Calculated properties

formula; symmetry; system; theory; remark; result; measured
In8N3P2As3; Pm; neutral P vacancy (site 2 of 2), 32-atom cell; DFT (r2SCAN); -; "average outward movement of the atoms coordinating the defect site -0.058 Å; displacement d_max of the most displaced host atom 0.672 Å"; -
La3Ga6SiGe5; R3; -; r2SCAN+D3(BJ)+SOC; -; density of states within about 0.4 eV of the Fermi energy 0.320 states/eV per atom; -
TiMoAuAl; Pmmm, orthorhombic; neutral Al_Ti, 32-atom cell; DFT (r2SCAN); -; density of states within about 0.4 eV of the Fermi energy 0.580 states/eV per atom; -
ordered Mg0.25Zn0.75Se0.75Te0.25; P3m1, trigonal; Sb_Te, 1 in 4; r2SCAN+D4; doubtful: the moment doesn't fit the electron count, so bands are partly filled on this k-mesh; "net spin magnetization integrated over the cell 0.556 μB; maximum spin magnetic moment on a single atom 0.137 μB"; -
Sn6Ge5Si; P3m1, trigonal; -; BEEF-vdW; -; density of states within about 0.4 eV of the Fermi energy 0.166 states/eV per atom; -
ordered Mg2RhSn0.5Ge0.5; P-6m2, hexagonal; (11-20)-oriented surface, 11.0 Å film; DFT (r2SCAN); -; "mean nearest-neighbour distance 2.642 Å; slab thickness d between the centres of the outermost atoms 9.504 Å; shortest interatomic distance d_min 2.358 Å"; -
ordered In0.5Ga0.5As; P4/mmm, tetragonal; -; hybrid DFT (HSE06); -; V/N 21.1 Å3/atom; -
TiNbMo6; P4/mmm, tetragonal; -; DFT-PBEsol; -; density of states within about 0.4 eV of the Fermi energy 0.629 states/eV per atom; -
Ca3Pt7Al2; C2/m, monoclinic; neutral v_Ca (16-fold site), 36-atom cell, from the pure elements; DFT (r2SCAN); doubtful: a label or description may not fit the structure that was computed; ΔEf 2.51 eV; -
ordered In0.5Ga0.5S; P2_1/m, monoclinic; (010)-oriented surface, 5.5 Å film; DFT (r2SCAN); -; E_vac − E_VBM 5.27 eV; -
RbCuH2; Fd-3m; -; hybrid DFT (HSE06); -; formation energy from the elements -0.12 eV per atom; -
Zr3TiSeTe7; P3m1; neutral Se-on-Te antisite (site 7 of 7), 36-atom cell; r2SCAN+D3(BJ)-ATM; -; density of states within about 0.4 eV of the Fermi energy 0.379 states/eV per atom; -
Y2Al3Si2; C2/m, monoclinic; (100)-oriented surface, 19.8 Å film; DFT-PBEsol; -; density of states within about 0.2 eV of the Fermi energy 0.430 states/eV per atom; -
YScO3; R3; neutral O vacancy (site 2 of 2), 30-atom cell; r2SCANh; -; "calculated maximum gap around the Fermi energy 3.339 eV; calculated HOMO-LUMO energy gap ΔEHL 1.633 eV"; YScO3 (phase not stated): band gap 5.8 eV (film, co-sputtered on Ge)
FeCoSb4; P2/m, monoclinic; (110)-oriented surface, 11.2 Å film; DFT (LDA); doubtful: it includes the strain energy of another functional's geometry; surface energy per unit area 1.14 J/m²; -
L12 Fe3Ge; -; Be_Ge, 1 in 8; HSE12; -; "density of states within about 0.4 eV of the Fermi energy 0.321 states/eV per atom; spin polarization ratio near the Fermi energy -39.68 %; net spin magnetization integrated over the cell 70.31 μB; maximum spin magnetic moment on a single atom 3.158 μB"; -